DFT results

[r2SCAN+rVV10] Rb2PtS2(001) (Immm) on top of Cu2CdGeTe4(110) (I-42m): work of separation = 0.686 J/m², shortest distance across = 2.24 Å, interface dipole = -2.92 eV
[r2SCAN+rVV10] Ti2AlC(0001) (P63/mmc) on top of TaN(100) (Fm-3m), coincidence cell 2: work of separation = 3.71 J/m², shortest distance across = 2.09 Å, contact potential = 1.64 eV